We ran PW91 on the (001) face of NaCl-type indium(II) telluride (t$_{film}$ = 15.7 Å) and found that its electron work function is 4.44 eV.

We ran PBE0@PBE on a neutral Mg vacancy in a sheet of Mg2SnBr6 (27-atom cell) and found that its calculated largest spacing between adjacent energy levels near the Fermi level is 2.230 eV and its calculated highest occupied to lowest unoccupied eigenvalue gap is 2.175 eV.

We ran PBEsol on Au substituting for Pt in Pt2Si in I4/mmm (1 in 16) and found that its lattice parameter a is 3.910 Å, its lattice constant c is 6.040 Å, its ⟨d⟩ from the doped site to its 10 NNs is 2.720 Å and its relative change in volume per atom is 0.948 %.

We ran PBE on the (11-20) face of wurtzite magnesium telluride in No. 186 (t$_{film}$ = 13.8 Å) and found that its IP is 5.86 eV.